Calculated properties

With r2SCAN ΔSCF, we obtain for a Zn atom (with a share of the trapped electrons; neighbours O at 2.03, 2.08 and 2.10 Å; nearest metal Zn at 2.44 Å; 1.54 Å from the defect) at an O vacancy (charge 0; the missing O was bonded to 4 Zn; nearest metals Zn at 1.5 Å, Zn at 1.7 Å, Zn at 2.4 Å, Zn at 2.9 Å and Zn at 3.0 Å) in Ga-Zn-O in the amorphous phase (Ga:Zn at. ratio 1:5) (remark: not checked against measurements; a learned potential made the glass; includes a lasting rearrangement of the glass) a zinc 2p core-level binding energy minus its mean value in the film without defects of -0.19 eV.
Calculations on a Zn atom (neighbours O at 1.86, 1.89 and 1.96 Å; nearest metal Ga at 2.94 Å; 2.38 Å from the defect) at an O vacancy (charge +2; the missing O was bonded to 1 In and 2 Zn; nearest metals Zn at 2.0 Å, Zn at 2.4 Å, In at 2.7 Å, Ga at 3.1 Å and Ga at 3.5 Å) in amorphous indium gallium zinc oxide with an atomic ratio of In:Ga:Zn = 1:1:2 with HSE06 ΔSCF on r2SCAN geometries (remark: not checked against measurements; a learned potential made the glass; without the cell's charged background, about 0.2 eV higher per unit of positive charge) yield a zinc 2p core-level binding energy minus its mean value in the film without defects of 1.05 eV.